According to r²SCAN, orthorhombic Th2Fe2In in #65 has a shear modulus μ of 30 GPa and a Young's modulus of elasticity of 80 GPa.